DFT results

Within AM05, orthorhombic magnesium cadmium zinc selenide (MgCdZn$_{4}$Se$_{6}$) [Pmm2] (remark: doubtful: it includes the strain energy of another functional's geometry) is found to have a heat of formation of -0.73 eV atom⁻¹. Within PBEsol, rhombohedral titanium vanadium molybdenum oxide (TiV$_{2}$MoO$_{6}$) [R3] (+2.4% biaxial strain in the (11-20) plane) is found to have a highest spin moment of any atom of 1.289 Bohr magnetons and a mean in-plane normal stress in the tension-positive convention of 7.039 GPa. Within r²SCAN, rhombohedral Mg$_{2}$PH [R-3m] is found to have a V/N of 14.6 Å3/atom. Within r²SCAN, monoclinic VH$_{4}$O$_{2}$BrCl [Cm] (remark: not the ground state) is found to have a heat of formation of -1.24 eV atom⁻¹. hexagonal rubidium potassium sodium arsenide (RbKNaAs) [P6$_{3}$mc] (on the lattice of RbKNaSb) was studied in r²SCAN (remark: without LO-TO splitting), where its highest Γ-point phonon frequency equals 123 cm^-1. HgBe4S5 [I-4m2] (-1% uniaxial strain along [110]) was studied in PET-OMAD-S+D3(BJ) (machine-learned potential), where its V/N equals 15.5 Å3/atom. Within rVV10, monoclinic PoCl [C2/m] is found to have a Hill-averaged shear modulus G$_{H}$ of 10.80 GPa, a Young's modulus (Voigt–Reuss–Hill average) of 27.23 GPa and a polycrystalline Poisson's ratio ν (Hill average) of 0.261. Within optB88-vdW, monoclinic HgSb$_{2}$Se$_{2}$Cl$_{2}$ [C2/m] is found to have an electron effective mass of 0.09 m_0. Within r²SCAN, zinc-blende gallium bismide is found to have a highest zone-center phonon frequency of the computed cell of 192.1 cm^-1, a polycrystalline Poisson's ratio ν (Hill average) of 0.266, an isotropic aggregate V$_{P}$ of 3.204 km/s, a speed of sound (shear waves, polycrystal) of 1.810 km/s and a Debye temperature from elastic constants of 188.6 K. Within HISS, tetragonal intermetallic Ta$_{4}$Au [I4/m] (+2% biaxial strain in the (110) plane, other dimensions held) is found to have an average DOS within approximately ±0.2 eV of the Fermi level of 0.672 states/eV per atom, an energy relative to the unstrained structure of 19.87 meV atom⁻¹ and a mean in-plane normal stress in the tension-positive convention of 8.520 GPa. orthorhombic ordered NbAs$_{0.125}$P$_{0.875}$ [Cmm2] (at 12 GPa) was studied in HSE06, where its V/N equals 15.0 Å3/atom. triclinic magnesium bismuth oxide (MgBi$_{4}$O$_{8}$) [P-1] (+1% biaxial strain in the (001) plane) was studied in HSE06, where its computed VBM–CBM gap equals 1.94 eV.